DFT results

trigonal LiAgCeBr6 [P-31c, trigonal] / r2SCAN+rVV10 shifted to the HSE06 gap / computed E_onset − E_g 0.17 eV / photon energy at which the direct absorption coefficient reaches 10 μm⁻¹ 2.23 eV / direct absorption coefficient at 589 nm 0.25 per μm / maximum theoretical PV efficiency for a 0.5-micrometer-thick absorber (direct absorption only) 18.5 %
monoclinic V3O5F3 [Cc, monoclinic] / r2SCAN+U shifted to the HSE06 gap / computed E_onset − E_g 0.14 eV / photon energy at which the direct absorption coefficient reaches 10 μm⁻¹ 2.53 eV / direct absorption coefficient at 589 nm 0.066 per μm / maximum theoretical PV efficiency for a 0.5-micrometer-thick absorber (direct absorption only) 16.7 %
LiMnS2 [Pnnm] / r2SCAN shifted to the HSE06 gap / computed E_onset − E_g 0.41 eV / photon energy at which the direct absorption coefficient reaches 10 μm⁻¹ 1.93 eV / direct absorption coefficient at 589 nm 33 per μm / maximum theoretical PV efficiency for a 0.5-micrometer-thick absorber (direct absorption only) 18.1 %
orthorhombic CdPt3O6 [Cmmm, orthorhombic] / r2SCAN shifted to the HSE06 gap / computed E_onset − E_g 0.15 eV / photon energy at which the direct absorption coefficient reaches 10 μm⁻¹ 1.70 eV / maximum theoretical PV efficiency for a 0.5-micrometer-thick absorber (direct absorption only) 29.4 %
tetragonal SrAg2SeS [I4cm, tetragonal] / r2SCAN+rVV10 shifted to the HSE06 gap / computed E_onset − E_g 0.08 eV / photon energy at which the direct absorption coefficient reaches 10 μm⁻¹ 3.16 eV / direct absorption coefficient at 589 nm 2.4 per μm / maximum theoretical PV efficiency for a 0.5-micrometer-thick absorber (direct absorption only) 23.4 %
orthorhombic Rb2CaZnAs2 [Ibam, orthorhombic] / r2SCAN+rVV10 shifted to the HSE06 gap / computed E_onset − E_g 0.34 eV / photon energy at which the direct absorption coefficient reaches 10 μm⁻¹ 2.41 eV / direct absorption coefficient at 589 nm 3.8 per μm / maximum theoretical PV efficiency for a 0.5-micrometer-thick absorber (direct absorption only) 19.6 %
triclinic C10H10O2 [P-1, triclinic] / r2SCAN+rVV10 shifted to the HSE06 gap / computed E_onset − E_g 0.03 eV / photon energy at which the direct absorption coefficient reaches 10 μm⁻¹ 3.15 eV / direct absorption coefficient at 589 nm 0.00 per μm / maximum theoretical PV efficiency for a 0.5-micrometer-thick absorber (direct absorption only) 3.1 %
KTaVO5 [C2/c] / r2SCAN+U shifted to the HSE06 gap / computed E_onset − E_g 0.12 eV / photon energy at which the direct absorption coefficient reaches 10 μm⁻¹ 2.56 eV / direct absorption coefficient at 589 nm 0.00 per μm / maximum theoretical PV efficiency for a 0.5-micrometer-thick absorber (direct absorption only) 13.4 %
orthorhombic TmMnO3 [Pnma, orthorhombic] / r2SCAN+U shifted to the HSE06 gap (remark: 4f levels left out) / computed E_onset − E_g 0.77 eV / photon energy at which the direct absorption coefficient reaches 10 μm⁻¹ 2.96 eV / direct absorption coefficient at 589 nm 0.026 per μm / maximum theoretical PV efficiency for a 0.5-micrometer-thick absorber (direct absorption only) 6.4 %
triclinic Fe4As5O13 [P-1, triclinic] / r2SCAN+U shifted to the HSE06 gap / computed E_onset − E_g 0.04 eV / photon energy at which the direct absorption coefficient reaches 10 μm⁻¹ 3.37 eV / direct absorption coefficient at 589 nm 0.61 per μm / maximum theoretical PV efficiency for a 0.5-micrometer-thick absorber (direct absorption only) 16.7 %
monoclinic RbScSiSe4 [P2_1/m, monoclinic] / r2SCAN+rVV10 shifted to the HSE06 gap / computed E_onset − E_g 0.30 eV / photon energy at which the direct absorption coefficient reaches 10 μm⁻¹ 3.40 eV / direct absorption coefficient at 589 nm 0.00 per μm / maximum theoretical PV efficiency for a 0.5-micrometer-thick absorber (direct absorption only) 9.6 %
orthorhombic Fe2CrO5 [Cmcm, orthorhombic] / r2SCAN+U shifted to the HSE06 gap / computed E_onset − E_g 0.05 eV / photon energy at which the direct absorption coefficient reaches 10 μm⁻¹ 2.26 eV / direct absorption coefficient at 589 nm 0.00 per μm / maximum theoretical PV efficiency for a 0.5-micrometer-thick absorber (direct absorption only) 18.3 %
tetragonal Na2Mn2O3 [P4_32_12, tetragonal] / r2SCAN+U shifted to the HSE06 gap / computed E_onset − E_g 0.25 eV / photon energy at which the direct absorption coefficient reaches 10 μm⁻¹ 4.67 eV / direct absorption coefficient at 589 nm 0.00 per μm / maximum theoretical PV efficiency for a 0.5-micrometer-thick absorber (direct absorption only) 13.2 %
alpha-MnTe / r2SCAN+rVV10 shifted to the HSE06 gap / computed E_onset − E_g 0.85 eV / photon energy at which the direct absorption coefficient reaches 10 μm⁻¹ 2.31 eV / direct absorption coefficient at 589 nm 0.00 per μm / maximum theoretical PV efficiency for a 0.5-micrometer-thick absorber (direct absorption only) 10.2 %
orthorhombic Rb2BaCeS4 [Imma, orthorhombic] / r2SCAN+rVV10 shifted to the HSE06 gap / computed E_onset − E_g 0.20 eV / photon energy at which the direct absorption coefficient reaches 10 μm⁻¹ 2.54 eV / direct absorption coefficient at 589 nm 0.16 per μm / maximum theoretical PV efficiency for a 0.5-micrometer-thick absorber (direct absorption only) 17.4 %
rhombohedral HgZnSe2 [R3m, rhombohedral] / r2SCAN+rVV10 shifted to the HSE06 gap / computed E_onset − E_g 0.03 eV / photon energy at which the direct absorption coefficient reaches 10 μm⁻¹ 2.34 eV / direct absorption coefficient at 589 nm 8.4 per μm / maximum theoretical PV efficiency for a 0.5-micrometer-thick absorber (direct absorption only) 24.0 %
monoclinic Tl2VI4Br2 [C2/m, monoclinic] / r2SCAN+U+rVV10 shifted to the HSE06 gap / computed E_onset − E_g 0.09 eV / photon energy at which the direct absorption coefficient reaches 10 μm⁻¹ 1.32 eV / maximum theoretical PV efficiency for a 0.5-micrometer-thick absorber (direct absorption only) 29.8 %
monoclinic CsInSe2 [C2/c, monoclinic] / r2SCAN+rVV10 shifted to the HSE06 gap / computed E_onset − E_g 0.05 eV / photon energy at which the direct absorption coefficient reaches 10 μm⁻¹ 3.43 eV / direct absorption coefficient at 589 nm 0.00 per μm / maximum theoretical PV efficiency for a 0.5-micrometer-thick absorber (direct absorption only) 7.4 %
orthorhombic Tl2Sr3O6 [Pbam, orthorhombic] / r2SCAN shifted to the HSE06 gap / computed E_onset − E_g 0.55 eV / photon energy at which the direct absorption coefficient reaches 10 μm⁻¹ 2.99 eV / direct absorption coefficient at 589 nm 0.13 per μm / maximum theoretical PV efficiency for a 0.5-micrometer-thick absorber (direct absorption only) 12.9 %
triclinic PbFeBrCl4 [P-1, triclinic] / r2SCAN+U+rVV10 shifted to the HSE06 gap / computed E_onset − E_g 0.08 eV / photon energy at which the direct absorption coefficient reaches 10 μm⁻¹ 3.04 eV / direct absorption coefficient at 589 nm 0.00 per μm / maximum theoretical PV efficiency for a 0.5-micrometer-thick absorber (direct absorption only) 7.4 %
triclinic CaAuF6 [P-1, triclinic] / r2SCAN shifted to the HSE06 gap / computed E_onset − E_g 0.04 eV / photon energy at which the direct absorption coefficient reaches 10 μm⁻¹ 2.52 eV / direct absorption coefficient at 589 nm 0.00 per μm / maximum theoretical PV efficiency for a 0.5-micrometer-thick absorber (direct absorption only) 7.5 %
AgSeO4 [P-1] / r2SCAN shifted to the HSE06 gap / computed E_onset − E_g 0.03 eV / photon energy at which the direct absorption coefficient reaches 10 μm⁻¹ 2.15 eV / direct absorption coefficient at 589 nm 0.00 per μm / maximum theoretical PV efficiency for a 0.5-micrometer-thick absorber (direct absorption only) 17.9 %
AgCuHgGeS4 [I-4] / r2SCAN shifted to the HSE06 gap / computed E_onset − E_g 0.02 eV / photon energy at which the direct absorption coefficient reaches 10 μm⁻¹ 2.16 eV / direct absorption coefficient at 589 nm 9.2 per μm / maximum theoretical PV efficiency for a 0.5-micrometer-thick absorber (direct absorption only) 31.0 %
monoclinic PdSbO4 [P2/c, monoclinic] / r2SCAN shifted to the HSE06 gap / computed E_onset − E_g 0.09 eV / photon energy at which the direct absorption coefficient reaches 10 μm⁻¹ 1.55 eV / direct absorption coefficient at 589 nm 29 per μm / maximum theoretical PV efficiency for a 0.5-micrometer-thick absorber (direct absorption only) 29.8 %
La2ZnCrO6 [P-1] / r2SCAN+U shifted to the HSE06 gap / computed E_onset − E_g 0.04 eV / photon energy at which the direct absorption coefficient reaches 10 μm⁻¹ 3.21 eV / direct absorption coefficient at 589 nm 0.00 per μm / maximum theoretical PV efficiency for a 0.5-micrometer-thick absorber (direct absorption only) 10.9 %
orthorhombic BaMg2P2 [Fddd, orthorhombic] / r2SCAN+rVV10 shifted to the HSE06 gap / computed E_onset − E_g 0.23 eV / photon energy at which the direct absorption coefficient reaches 10 μm⁻¹ 2.67 eV / direct absorption coefficient at 589 nm 2.0 per μm / maximum theoretical PV efficiency for a 0.5-micrometer-thick absorber (direct absorption only) 22.4 %
Na2SrNpBr8 [P2/m] / r2SCAN+rVV10 shifted to the HSE06 gap / computed E_onset − E_g 0.05 eV / photon energy at which the direct absorption coefficient reaches 10 μm⁻¹ 5.02 eV / direct absorption coefficient at 589 nm 0.00 per μm / maximum theoretical PV efficiency for a 0.5-micrometer-thick absorber (direct absorption only) 12.8 %
trigonal TlPu2I6 [P-31m, trigonal] / r2SCAN+rVV10 shifted to the HSE06 gap / computed E_onset − E_g 0.00 eV / photon energy at which the direct absorption coefficient reaches 10 μm⁻¹ 0.55 eV / direct absorption coefficient at 589 nm 3.2 per μm
monoclinic Na2PuS3 [C2/m, monoclinic] / r2SCAN shifted to the HSE06 gap / computed E_onset − E_g 0.24 eV / photon energy at which the direct absorption coefficient reaches 10 μm⁻¹ 2.06 eV / direct absorption coefficient at 589 nm 15 per μm / maximum theoretical PV efficiency for a 0.5-micrometer-thick absorber (direct absorption only) 23.1 %
monoclinic K2Cd(N3)4 [C2/m, monoclinic] / r2SCAN shifted to the HSE06 gap / computed E_onset − E_g 0.33 eV / photon energy at which the direct absorption coefficient reaches 10 μm⁻¹ 5.04 eV / direct absorption coefficient at 589 nm 0.00 per μm / maximum theoretical PV efficiency for a 0.5-micrometer-thick absorber (direct absorption only) 0.0 %
triclinic LiCo2TeO6 [P1, triclinic] / r2SCAN+U shifted to the HSE06 gap / computed E_onset − E_g 0.42 eV / photon energy at which the direct absorption coefficient reaches 10 μm⁻¹ 2.32 eV / direct absorption coefficient at 589 nm 0.00 per μm / maximum theoretical PV efficiency for a 0.5-micrometer-thick absorber (direct absorption only) 13.6 %
triclinic KNa2MnBr6 [P1, triclinic] / r2SCAN+U+rVV10 shifted to the HSE06 gap / computed E_onset − E_g 0.03 eV / photon energy at which the direct absorption coefficient reaches 10 μm⁻¹ 1.69 eV / direct absorption coefficient at 589 nm 9.8 per μm / maximum theoretical PV efficiency for a 0.5-micrometer-thick absorber (direct absorption only) 27.7 %